At the DFT (PBEsol) level, cubic TiAuIn in F-43m, No. 216 (remark: doubtful) shows a static dielectric constant κ of 31.2.
At the DFT (PBEsol) level, monoclinic AlScN<sub>2</sub> in C2/m, No. 12 ((100)-plane biaxial strain: +3%, cell clamped out of plane) shows a static dielectric constant κ of 81.8.
At the r2SCAN meta-GGA level, tetragonal Sr<sub>2</sub>GaO<sub>3</sub>H in I4mm, No. 107 shows a static dielectric constant κ of 13.7.
At the DFT (PBEsol) level, monoclinic Mg<sub>3</sub>Te<sub>2</sub>S in Cc, No. 9 (under biaxial strain of +0.75% in the (001) plane) shows a static dielectric constant κ of 8.0.
At the DFT (PBEsol) level, SrGeSn2O6 in Imm2 (remark: doubtful: this method may have relaxed the cell to another structure than the given one) shows a static dielectric constant κ of 43.9.
According to DFT (PBEsol), RbLuS2 in P63/mmc (on the lattice of RbScS2) has a static dielectric constant κ of 11.2.
According to r2SCAN meta-GGA, rhombohedral BaTiO<sub>3</sub> (under biaxial strain of +0.8% in the (11-20) plane) has a static dielectric constant κ of 33.7. In experiments on unstrained BaTiO3 (trigonal, R3m), the static permittivity is 500 (173 to 203 K, approximate, below 1e8 Hz).
According to DFT (PBEsol), monoclinic CdMg<sub>3</sub>ZnS<sub>2</sub>Te<sub>3</sub> in Cm, No. 8 ((001)-plane biaxial strain: -2.4%, cell clamped out of plane) (remark: doubtful) has a static dielectric constant κ of 8.9.